Simulation summary

Fe6Ge2Si (P-62m) was studied in r²SCAN, where its calculated electronic band gap equals 0.00 eV.